Computed values

r²SCAN predicts that AlIn2Ga2P3As2 (Cm, monoclinic) (remark: doubtful: it includes the strain energy of another functional's geometry) has an E_mix (ref. In3Ga2P3As2 and Al3Ga2P3As2, both Cm) of 4.464 meV/atom.